Computed values

1. RhAcH6 in R-3m, Co_Rh defect, 1-in-4 replacement: SevenNet-l3i5+D3(BJ) (machine-learned potential) substitutional energy 0.46 eV
2. SnHfMg2O6 in R3, Va_Sn^{0} defect, 40 atoms per supercell: PBEsol+SOC total spin magnetic moment of the cell 3.997 Bohr magnetons, max. atomic spin moment m_s 0.572 Bohr magnetons, largest orbital moment magnitude on any atom 0.006 Bohr magnetons
3. InGa3Al2N6 in P31m, (10-10) surface, 4.8 Å film: r2SCAN+rVV10 electron affinity χ 4.14 eV
4. HPbSeBr in C2/m, I substituting for Br, 1 in 6: DFT-HSE06 (remark: doubtful: it includes the strain energy of another functional's geometry) substitutional energy 0.39 eV
5. Ga5CuTe8 in C2, Se_Te defect (site 1 of 4), 1-in-24 replacement: r2SCAN+SOC (remark: doubtful: it includes the strain energy of another functional's geometry) substitutional energy -0.34 eV
6. CaAu2Al in R-3m: PBEsol+D3(BJ) DOS within ~0.2 eV of E_F 0.457 states/eV per atom, ⟨v_F⟩ 7.842 10⁵ m/s
7. AgBaSF in P4/nmm, (100) facet, d_slab = 8.4 Å: DFT-HSE06 average nearest-neighbor distance ⟨d_NN⟩ 2.529 Å, distance between the top and bottom atomic planes of the slab 6.567 Å, shortest interatomic distance 2.441 Å
8. Sn2Te2Se, S_Se defect in a sheet, 1-in-7 replacement: DFT-r2SCAN substitutional energy 0.08 eV
9. Sc3Mn2PdGe3 in Amm2, (010) surface, 16.9 Å film: DFT-HSE06 (remark: not the ground state) net spin moment 0.92 Bohr magnetons per atom
10. L12 TiIr3 in Pm-3m, Ta substituting for Ti, 1 in 8: DFT-PBEsol substitutional energy 0.09 eV
11. Fe2SN3 in Pm: DFT-PBEsol ρ 5.928 g/cm^3, average nearest-neighbor distance ⟨d_NN⟩ 1.626 Å, lattice parameter along the a axis 4.002 Å, unit-cell edge length b 2.690 Å, cell length c 4.836 Å, lattice angle β of the conventional cell 90.71 degrees
12. Ba4IrCuZn2 in P-6m2: DFT-PBEsol formation energy from the elements -0.18 eV/atom
13. Cu4SnGeTe6 in Cm: DFT (LDA) average volume per atom 26.7 Å3/atom
14. Zn2Cu2Ca3P4 in P-3m1, Va_P^{0} defect (3-fold site), 33 atoms per supercell: DFT-HSE06 calculated gap between the highest occupied and lowest unoccupied levels 0.000 eV
15. PoGa2Se4 in I4/m, (100) facet, d_slab = 3.8 Å: DFT-HSE06 (remark: doubtful: it includes the strain energy of another functional's geometry) surface energy per unit area 0.42 J/m2
16. Rh4TiLa2Si3 in C222, Pb_Si defect (4-fold site), 1-in-9 replacement: rev-vdW-DF2 (remark: doubtful: it includes the strain energy of another functional's geometry) substitutional energy 1.83 eV
17. Cd2Hg3ZnSe6 in P3m1, neutral Se-on-Hg antisite (site 3 of 3), 36-atom cell, from the pure elements: r2SCAN+D3(BJ) formation energy E_f 1.70 eV
18. Pt3Ni4 in R-3m, Ir substituting for Pt (next to 3 Ni and 9 Pt), 8.33% Ir: SOGGA DOS within ~0.4 eV of E_F 1.503 states/eV per atom, spin polarisation near the Fermi level -46.05 %, total spin magnetic moment of the cell 12.68 Bohr magnetons, max. atomic spin moment m_s 0.714 Bohr magnetons
19. Ga2AlBAs4 in R3m, (11-20) surface, 9.6 Å film: DFT-HSE06 ionization potential 5.38 eV
20. Ga2TeSe, Va_Se^{0} defect in a sheet, 32 atoms per supercell: DFT-HSE06 ionization potential 5.62 eV
21. Sn2La4O in I4/mmm, (100) facet, d_slab = 12.1 Å: rev-vdW-DF2 work function φ 3.10 eV
22. RbCs2AsF6 in Fm-3m, (110) facet, d_slab = 6.6 Å: DFT-HSE06 electron affinity χ 0.96 eV
23. SiGe in R3, Va_Ge^{0} defect (site 1 of 4), 48 atoms per supercell: DFT-r2SCAN (remark: doubtful) total spin magnetic moment of the cell 0.500 Bohr magnetons, max. atomic spin moment m_s 0.055 Bohr magnetons
24. Al3Au7 in P6_3mc, Al_Au^{0} defect (12-fold site), 40-atom host supercell, Al-rich regime: r2SCAN+SOC (remark: doubtful: it includes the strain energy of another functional's geometry) formation energy E_f -0.21 eV